Computed values

## CaYTeSe in R3m, (11-20) surface, 6.3 Å film
r2SCAN results
computed band gap: 0.00 eV

## Co-Ni-Cu-Al compound CoNiCu3Al5 in P4mm, no. 99, (110) surface plane, 4.1 Å thick
HSE06 results
computed band gap: 0.00 eV

## TiRh2Sn in Immm
r2SCAN results
computed band gap: 0.00 eV

## Ag6SnSO8 in I41/amd
PBEsol results
computed band gap: 0.00 eV

## Mg-Mn-Ga compound Mg6MnGa2, (10-10)-oriented film, slab thickness of about 14 Å, indexed in the ordered cell, Ga atoms nearest the surface replaced with Al
HSE12s results
computed band gap: 0.00 eV

## NbCrC2 (niobium chromium carbide) in P4/mmm, no. 123
BEEF-vdW results
computed band gap: 0.00 eV

## Sr-Ca compound Sr5Ca in P4/mmm, no. 123
HSE06 results
computed band gap: 0.00 eV

## Ag-Cu compound Ag4Cu, (0001)-oriented film, ≈11-Å-thick layer, film plane {111} in the underlying cubic frame
HSE06 results
computed band gap: 0.00 eV